Simulation summary

When a BiInMgSn(110) slab (P4mm) (14.6 Å thick film) is calculated with MGGAC, the WF is 4.07 eV. When a neutral vacant zinc site (Va(Zn)) (10-fold site) in Ag9SrZn3 (C2/m) (26-atom supercell, elemental reference states) is calculated with SevenNet-0 (machine-learned potential), the E_form is 0.79 eV. When a neutral H interstitial in MgHf2O5 (Cmc21) (32-atom cell) is calculated with DFT (r2SCAN), the net spin magnetization integrated over the cell is 1 Bohr magnetons and the largest local magnetic moment (spin contribution) is 0.102 Bohr magnetons. When the (100) surface of CrAl4 (I4/m) (9.7 Å film) is calculated with SevenNet-l3i5 (machine-learned potential), the specific surface energy is 1.43 J m-2. When the (10-10) surface of Au5CuSn6 (P-31m) (12.9 Å film) is calculated with r²SCAN+SOC, the density of states N(E) averaged over approximately EF ± 0.2 eV is 0.397 states/eV per atom. When a neutral Ta vacancy in TaW6Al (P4/mmm) (32-atom cell, from the pure elements) is calculated with r²SCAN+SOC, the E_form is 4.09 eV. When a (010) thin film of PdTi (ca. 11 Å thick, in the ordered crystal's own setting) is calculated with DFT-PBEsol, the lattice parameter a is 2.755 angstrom, the b lattice parameter is 4.854 angstrom, the nearest-neighbor distance averaged over all atoms is 2.638 angstrom and the thickness t measured between outermost atomic centres is 8.962 angstrom. We ran hybrid DFT (HSE06) on Co2Fe5Rh (I4/mmm) and found that its density of states N(E) averaged over approximately EF ± 0.4 eV is 0.221 states/eV per atom, its spin polarisation in the vicinity of the Fermi level is -12.82 % and its largest local magnetic moment (spin contribution) is 3.244 Bohr magnetons. We ran DFT (r2SCAN) on a neutral Cu-on-Al antisite (14-fold site) in YbCu4Al8 (Immm) (26-atom cell) and found that its mean outward displacement of first-shell atoms from the defect site is -0.027 angstrom and its maximum host-atom displacement Δr_max is 0.095 angstrom. We ran DFT (r2SCAN) on a carbon dopant on a boron site (C(B)) (10-fold site) in B3Mo5 (Fmmm) (1 of 12 replaced) and found that its density of states N(E) averaged over approximately EF ± 0.4 eV is 0.505 states/eV per atom. We ran MVS on the (100) surface of W3MoC4 (Imm2) (5.8 Å film) and found that its density of states N(E) averaged over approximately EF ± 0.2 eV is 0.501 states/eV per atom. We ran WC on HgZn3Te4 (Pmm2) and found that its hole effective mass (harmonic mean over directions) is 0.133 mₑ.